First-principles data

Within rev-vdW-DF2, Ti(cyclo[CCHCHCHCH])Cl3 adsorbed on Al-terminated Al3Ti(110) is found to have a largest Ti-Cl bond length inside the adsorbate of 2.53 angstrom.